At the DFT (PBEsol) level, B3PSb2 [P3m1] shows an energy of formation of 0.24 eV per atom.

At the DFT (r2SCAN) level, HgAg2SiSTe3 [Cm] shows an energy of formation of -0.21 eV per atom.

According to DFT-LDA, ZrScGe [P4/nmm] has an energy of formation of -0.75 eV per atom.

According to DFT (r2SCAN), Ti3C2Ga MAX phase has an energy of formation of -0.97 eV per atom.

According to optB88-vdW, Ba2SiSe5 [Cm] has an energy of formation of -1.25 eV per atom.

According to DFT (PBEsol), Ta2TiSiC4 [P3m1] has an energy of formation of -0.04 eV per atom.

At the WC level, YCuNiGe2 [I-4m2] (remark: doubtful: it includes the strain energy of another functional's geometry) shows an energy of formation of -0.61 eV per atom.

According to r²SCAN+rVV10, InMgSrRb [F-43m] (remark: doubtful: it includes the strain energy of another functional's geometry) has an energy of formation of 0.03 eV per atom.

According to MACE-MPA-0 (machine-learned potential), MgBeSbH [P3m1] has an energy of formation of -0.10 eV per atom.

At the DFT (PBEsol) level, ordered AlP0.25Sb0.75 [Amm2] shows an energy of formation of -0.18 eV per atom.

According to DFT (r2SCAN), ordered Sn0.5Si1.5GeC [Pmm2] has an energy of formation of 0.40 eV per atom.

According to DFT (PBEsol), ordered Mg0.5Zn0.5S0.25Se0.75 [P3m1] has an energy of formation of -0.94 eV per atom.